DFT results

## Sc₂Ir₃Si (P6₃/mmc)
r2SCAN results
Fermi-level density of states: 0.50 per eV per atom